First-principles data

formula  space group  method  enthalpy of formation [eV atom⁻¹]
tetragonal CaGeP2  I-42d  MS0  -0.60
orthorhombic Zn2HfO4  Pbam  r2SCAN  -2.47
HfTiTa8Mo2  P-1  PET-MAD-S 1.6 (machine-learned potential)  -0.05
rhombohedral Cu2SnBr6  R-3  r²SCAN+D3(BJ)  -0.74